Calculated properties

Within a mean-field microkinetic model on RPBE//rev-vdW-DF2 (worse than guessing on published processes), three-step thermal ALD of MoSi$_{2}$ (MoCl$_{5}$ pulse, then Si$_{2}$Cl$_{6}$ pulse, then H$_{2}$ pulse) on Si-terminated hexagonal MoSi$_{2}$(10$\bar{1}$1) (doses: 10 Pa for 2 s then 100 Pa for 10 s then 100 Pa for 10 s, with 5 s purges) (remark: this model missed its lab check; some by-products' volatility is assumed; saturation is unsure, as dense layers rebuild the surface; etching; that may be false, as this functional puts deposition too far uphill) is found to have a net Mo deposition per ALD cycle at 300 °C of -0.19 atoms/nm² and a net Si deposition per ALD cycle at 300 °C of -0.39 atoms/nm².